Calculated properties

## Ta₃Mg in P4/mmm, on the lattice of Ta3In
r2SCAN meta-GGA results
near-Fermi-level density of states (DOS, window half-width ≈ 0.2 eV): 0.767 states/eV per atom
Fermi-surface average of vF: 3.838 10⁵ m/s

## Cu3Ni3Sn2 in Fmmm, +1.5% biaxial strain in the (100) plane
WC results
near-Fermi-level density of states (DOS, window half-width ≈ 0.2 eV): 0.579 states/eV per atom

## Mo₃WN₂ in Pmm2, +1% uniaxial strain along [001]
DFT-LDA results
near-Fermi-level density of states (DOS, window half-width ≈ 0.2 eV): 0.381 states/eV per atom

## W₄C₃ in Cmmm
SCAN+rVV10 results
near-Fermi-level density of states (DOS, window half-width ≈ 0.2 eV): 0.325 states/eV per atom